Computed values

## Sc-Pt compound Sc3Pt2 [P-3m1, #164]
SevenNet-l3i5 (machine-learned potential) results
elastic constant C44: 24.04 GPa
Poisson's ratio νH in the Hill approximation: 0.375
isotropic aggregate VP: 3.751 km/s
S-wave velocity of the polycrystalline material: 1.677 km/s
θD^el: 203.9 K

## cesium magnesium thallium chloride CsMgTlCl6 [P312, #149]
PET-MAD-S 1.6+D3(BJ) (machine-learned potential) results
elastic constant C44: 8.93 GPa
Poisson's ratio νH in the Hill approximation: 0.311
isotropic aggregate VP: 3.047 km/s
S-wave velocity of the polycrystalline material: 1.597 km/s
θD^el: 166.6 K